Computed values

A neutral Hg interstitial in Cs2HgGeCl6 in Amm2 (30-atom cell, from the pure elements) was studied in PBE (remark: doubtful: it includes the strain energy of another functional's geometry), where its formation energy E_f equals 1.74 eV.